Computed values

compound & system & theory & remark & min. recoil energy required for ejection [eV] & E_th(recoil)/E_removal(frozen atoms) \\
\hline
HBr/Si(100) at a coverage of 1.7 HBr per nm² (starting from the clean p(2×2) buckled-dimer surface) & recoil ejection of Br from the surface, outermost Br atom with 1 Br-Si bond to the surface, recoil along the outward surface normal, 1.18 nm² cell, 0 K & r2SCAN molecular dynamics & this method missed its lab check on differences between elements' cohesive energies & 4.79 & 1.32 \\